First-principles data

## Ca3Zr2O7 (space group Cmc21, No. 36)
DFT-r2SCAN results
r2SCAN Boltzmann-transport lattice thermal conductivity κl along the best-conducting direction at 300 K: 3.82 W/mK

## Ba3W2O9 (space group R-3c)
DFT-r2SCAN results
r2SCAN Boltzmann-transport lattice thermal conductivity κl along the best-conducting direction at 300 K: 1.64 W/mK

## In7Te10 (space group R32, No. 155)
r²SCAN+rVV10 results
r2SCAN Boltzmann-transport lattice thermal conductivity κl along the best-conducting direction at 300 K: 0.68 W/mK

## Ag2MgGeTe4 (space group I-42m, No. 121)
DFT-r2SCAN results
r2SCAN Boltzmann-transport lattice thermal conductivity κl along the best-conducting direction at 300 K: 1.23 W/mK

## Li3MoO4 (space group P-1, No. 2), temperature: 300
DFT-r2SCAN results
r2SCAN Boltzmann-transport lattice thermal conductivity κl along the best-conducting direction at 300 K: 5.19 W/mK
κL (avg., isotopically pure, 300 K, r2SCAN-BTE): 4.35 W/mK
four-phonon scattering rate of heat-carrying phonons normalized to their total rate at 300 K (Boltzmann equation, r2SCAN functional): 11.1 %
r2SCAN BTE mean free path Λ50 at 50% thermal conductivity accumulation at 300 K: 19.7 nm
phononic thermal conductivity κph parallel to the crystallographic a axis at 300 K from the BTE at the r2SCAN level: 3.80 W/mK
component of the lattice thermal conductivity tensor along b at 300 K (DFT-r2SCAN, BTE): 4.28 W/mK

## ordered Mg0.25Zn0.75O (space group Pmn21, No. 31), temperature: 300, grain: 20
DFT-r2SCAN results
r2SCAN Boltzmann-transport lattice thermal conductivity κl along the best-conducting direction at 300 K: 30.30 W/mK
κL (avg., isotopically pure, 300 K, r2SCAN-BTE): 29.08 W/mK
four-phonon scattering rate of heat-carrying phonons normalized to their total rate at 300 K (Boltzmann equation, r2SCAN functional): 8.5 %
r2SCAN BTE mean free path Λ50 at 50% thermal conductivity accumulation at 300 K: 132.9 nm
phononic thermal conductivity κph parallel to the crystallographic a axis at 300 K from the BTE at the r2SCAN level: 25.33 W/mK
component of the lattice thermal conductivity tensor along b at 300 K (DFT-r2SCAN, BTE): 26.01 W/mK

## Mg2GaAsN4 (space group Pmn21, No. 31)
DFT-r2SCAN results
r2SCAN Boltzmann-transport lattice thermal conductivity κl along the best-conducting direction at 300 K: 66.88 W/mK

## ordered Mg0.4Zn0.6Se (space group C2, No. 5), temperature: 300, grain: 20
DFT-r2SCAN results
r2SCAN Boltzmann-transport lattice thermal conductivity κl along the best-conducting direction at 300 K: 13.52 W/mK
κL (avg., isotopically pure, 300 K, r2SCAN-BTE): 12.70 W/mK
four-phonon scattering rate of heat-carrying phonons normalized to their total rate at 300 K (Boltzmann equation, r2SCAN functional): 13.2 %
r2SCAN BTE mean free path Λ50 at 50% thermal conductivity accumulation at 300 K: 171.5 nm
phononic thermal conductivity κph parallel to the crystallographic a axis at 300 K from the BTE at the r2SCAN level: 11.44 W/mK
component of the lattice thermal conductivity tensor along b at 300 K (DFT-r2SCAN, BTE): 11.76 W/mK

## Cu2CdSiTeS3 (space group Cm, No. 8)
r²SCAN+rVV10 results
r2SCAN Boltzmann-transport lattice thermal conductivity κl along the best-conducting direction at 300 K: 3.81 W/mK

## LuInO3 (space group P63cm)
DFT-r2SCAN results
r2SCAN Boltzmann-transport lattice thermal conductivity κl along the best-conducting direction at 300 K: 10.66 W/mK

## AgCuZnSiTe4 (space group I-4, No. 82)
r²SCAN+rVV10 results
r2SCAN Boltzmann-transport lattice thermal conductivity κl along the best-conducting direction at 300 K: 2.98 W/mK

## HfSnO4 (space group P2/c, No. 13), temperature: 300, grain: 20
DFT-r2SCAN results
r2SCAN Boltzmann-transport lattice thermal conductivity κl along the best-conducting direction at 300 K: 18.71 W/mK
κL (avg., isotopically pure, 300 K, r2SCAN-BTE): 16.05 W/mK
four-phonon scattering rate of heat-carrying phonons normalized to their total rate at 300 K (Boltzmann equation, r2SCAN functional): 3.0 %
r2SCAN BTE mean free path Λ50 at 50% thermal conductivity accumulation at 300 K: 76.9 nm
phononic thermal conductivity κph parallel to the crystallographic a axis at 300 K from the BTE at the r2SCAN level: 16.68 W/mK
component of the lattice thermal conductivity tensor along b at 300 K (DFT-r2SCAN, BTE): 12.50 W/mK

## Cu2ZnSiSe3S (space group Cm)
DFT-r2SCAN results
r2SCAN Boltzmann-transport lattice thermal conductivity κl along the best-conducting direction at 300 K: 5.40 W/mK

## LiNbO3-type ZnSnO3 (space group R3c, No. 161)
DFT-r2SCAN results
r2SCAN Boltzmann-transport lattice thermal conductivity κl along the best-conducting direction at 300 K: 8.74 W/mK

## Sr2PrSbO6 (space group P21/c, No. 14)
DFT-r2SCAN results
r2SCAN Boltzmann-transport lattice thermal conductivity κl along the best-conducting direction at 300 K: 2.77 W/mK

## monoclinic fergusonite LuNbO4
DFT-r2SCAN results
r2SCAN Boltzmann-transport lattice thermal conductivity κl along the best-conducting direction at 300 K: 5.52 W/mK

## Mg2In2Te5 (space group P-3m1, No. 164)
r²SCAN+rVV10 results
r2SCAN Boltzmann-transport lattice thermal conductivity κl along the best-conducting direction at 300 K: 2.20 W/mK

## α-Sm2S3
DFT-r2SCAN results
r2SCAN Boltzmann-transport lattice thermal conductivity κl along the best-conducting direction at 300 K: 4.03 W/mK

## MgZrO3 (space group R3c, No. 161)
DFT-r2SCAN results
r2SCAN Boltzmann-transport lattice thermal conductivity κl along the best-conducting direction at 300 K: 11.27 W/mK

## Y4Te2SeS4 (space group C2/m, No. 12)
r²SCAN+rVV10 results
r2SCAN Boltzmann-transport lattice thermal conductivity κl along the best-conducting direction at 300 K: 3.27 W/mK

## zinc-blende CdTe (space group F-43m)
DFT-r2SCAN results
r2SCAN Boltzmann-transport lattice thermal conductivity κl along the best-conducting direction at 300 K: 6.04 W/mK

## LaRhSe3 (space group Pnma, No. 62)
r²SCAN+rVV10 results
r2SCAN Boltzmann-transport lattice thermal conductivity κl along the best-conducting direction at 300 K: 7.44 W/mK

## LaScGe2O7 (space group P21/c, No. 14), temperature: 300
DFT-r2SCAN results
r2SCAN Boltzmann-transport lattice thermal conductivity κl along the best-conducting direction at 300 K: 3.55 W/mK
κL (avg., isotopically pure, 300 K, r2SCAN-BTE): 3.42 W/mK
four-phonon scattering rate of heat-carrying phonons normalized to their total rate at 300 K (Boltzmann equation, r2SCAN functional): 4.6 %
r2SCAN BTE mean free path Λ50 at 50% thermal conductivity accumulation at 300 K: 41.8 nm
phononic thermal conductivity κph parallel to the crystallographic a axis at 300 K from the BTE at the r2SCAN level: 3.36 W/mK
component of the lattice thermal conductivity tensor along b at 300 K (DFT-r2SCAN, BTE): 3.37 W/mK

## Cd2P2O7 (space group P-1)
DFT-r2SCAN results
r2SCAN Boltzmann-transport lattice thermal conductivity κl along the best-conducting direction at 300 K: 2.22 W/mK

## Lu2SiO5 (space group P21/c)
DFT-r2SCAN results
r2SCAN Boltzmann-transport lattice thermal conductivity κl along the best-conducting direction at 300 K: 4.70 W/mK

## ordered ZnGeAs0.5P1.5 (space group C2, No. 5)
DFT-r2SCAN results
r2SCAN Boltzmann-transport lattice thermal conductivity κl along the best-conducting direction at 300 K: 31.02 W/mK

## AgCuCdSiTe4 (space group I-4, No. 82)
DFT-r2SCAN results
r2SCAN Boltzmann-transport lattice thermal conductivity κl along the best-conducting direction at 300 K: 2.02 W/mK

## HgCd2S3 (space group Cmc21, No. 36), temperature: 300
DFT-r2SCAN results
r2SCAN Boltzmann-transport lattice thermal conductivity κl along the best-conducting direction at 300 K: 1.77 W/mK
κL (avg., isotopically pure, 300 K, r2SCAN-BTE): 1.62 W/mK
four-phonon scattering rate of heat-carrying phonons normalized to their total rate at 300 K (Boltzmann equation, r2SCAN functional): 30.7 %
r2SCAN BTE mean free path Λ50 at 50% thermal conductivity accumulation at 300 K: 23.1 nm
phononic thermal conductivity κph parallel to the crystallographic a axis at 300 K from the BTE at the r2SCAN level: 1.48 W/mK
component of the lattice thermal conductivity tensor along b at 300 K (DFT-r2SCAN, BTE): 1.58 W/mK

## RbGeIO6 (space group P312, No. 149)
DFT-r2SCAN results
r2SCAN Boltzmann-transport lattice thermal conductivity κl along the best-conducting direction at 300 K: 8.60 W/mK

## Cu3PSe2S2 (space group C2, No. 5), temperature: 300
DFT-r2SCAN results
r2SCAN Boltzmann-transport lattice thermal conductivity κl along the best-conducting direction at 300 K: 3.34 W/mK
κL (avg., isotopically pure, 300 K, r2SCAN-BTE): 3.03 W/mK
four-phonon scattering rate of heat-carrying phonons normalized to their total rate at 300 K (Boltzmann equation, r2SCAN functional): 12.1 %
r2SCAN BTE mean free path Λ50 at 50% thermal conductivity accumulation at 300 K: 85.2 nm
phononic thermal conductivity κph parallel to the crystallographic a axis at 300 K from the BTE at the r2SCAN level: 3.33 W/mK
component of the lattice thermal conductivity tensor along b at 300 K (DFT-r2SCAN, BTE): 2.77 W/mK

## MgGa2SnN4 (space group Pmn21, No. 31), temperature: 300
DFT-r2SCAN results
r2SCAN Boltzmann-transport lattice thermal conductivity κl along the best-conducting direction at 300 K: 62.62 W/mK
κL (avg., isotopically pure, 300 K, r2SCAN-BTE): 64.25 W/mK
four-phonon scattering rate of heat-carrying phonons normalized to their total rate at 300 K (Boltzmann equation, r2SCAN functional): 2.5 %
r2SCAN BTE mean free path Λ50 at 50% thermal conductivity accumulation at 300 K: 418.7 nm
phononic thermal conductivity κph parallel to the crystallographic a axis at 300 K from the BTE at the r2SCAN level: 57.47 W/mK
component of the lattice thermal conductivity tensor along b at 300 K (DFT-r2SCAN, BTE): 56.80 W/mK

## SrY2Se4 (space group Pnma, No. 62)
DFT-r2SCAN results
r2SCAN Boltzmann-transport lattice thermal conductivity κl along the best-conducting direction at 300 K: 2.91 W/mK